Simulation summary

r²SCAN+rVV10 predicts that Sc4Hf9S24 in C2/m has a bulk modulus of 42 GPa.
r²SCAN+rVV10 gives ThTe2 in Pnma, no. 62 a bulk modulus of 69 GPa.
DFT-r2SCAN predicts that Ca3Ga2Te2O12 in I-42d, no. 122 has a bulk modulus of 111 GPa.
DFT-r2SCAN predicts that Na12Ce7O19(O2) in P1 has a bulk modulus of 62 GPa.
DFT-r2SCAN gives Nb4N5 in P-4m2, no. 115 a bulk modulus of 283 GPa.
DFT-r2SCAN gives Co3PtC in Pm-3m a bulk modulus of 229 GPa.
DFT-r2SCAN predicts that Ca3Pd2C12 in R-3m, no. 166 has a bulk modulus of 136 GPa.
DFT-r2SCAN gives MgCd8TeS8 in P-31m, no. 162 a bulk modulus of 77 GPa.
r²SCAN+rVV10 predicts that RbK2Sc9Te12 in C2/m, no. 12 has a bulk modulus of 45 GPa.
DFT-r2SCAN gives monoclinic AgSCN a bulk modulus of 23 GPa.
DFT-r2SCAN gives GeTa16Mo8Se47 in Cm a bulk modulus of 35 GPa.
DFT-r2SCAN gives PdRhSe2S2 in Pca21, no. 29 a bulk modulus of 51 GPa.
DFT-r2SCAN predicts that Ti2ZnN in Cmcm, no. 63 has a bulk modulus of 164 GPa.
r²SCAN+rVV10 predicts that AgF in P63/mmc, no. 194 has a bulk modulus of 81 GPa. Experimentally, AgF (6-coordinated, Fm-3m) has a bulk modulus of 61 GPa.
r²SCAN+U gives KBa7Cu4(AsO4)7(SO4) in Pm, no. 6 a bulk modulus of 54 GPa.
DFT-r2SCAN gives Mn9Rh2Te9 in P-3 a bulk modulus of 66 GPa.